Simulation summary

Formula; Symmetry; Functional; Real permittivity ε′ at 633 nm; Dielectric loss factor ε″ at 633 nm wavelength
Pt5Ag2ZnB2; No. 127; r2SCAN; -4.5; 17
Ba4BiTe3; Pm-3m; r2SCAN+rVV10; 6.2; 1.6
Pd5AgP; No. 123; r2SCAN; -4.5; 17
Sr2RuPdN; No. 123; r2SCAN; -3.9; 7.8
YAuAs2; No. 64; r2SCAN; 9.4; 23
Hf4MnRu3; No. 123; r2SCAN; 12; 23
Nd3Pt7Sb4; C2/m; r2SCAN; 5.5; 20
Sr2In3Ge; No. 8; r2SCAN; 8.0; 25
Pd3AuSn; No. 63; r2SCAN; -7.8; 15
Ti5Si2P2; No. 64; r2SCAN; 1.9; 15
BaIn2Ge2; No. 164; r2SCAN; 13; 17
SrPd3Be2; No. 191; r2SCAN; -6.6; 19
YPt3Ga3; No. 148; r2SCAN; 4.5; 25
ScZr4Pt5Sn5; R3m; r2SCAN; 25; 2.5
Sc4Ir5Zn; P4/mmm; r2SCAN; -7.2; 15
RuCuAl2; No. 123; r2SCAN; -4.6; 10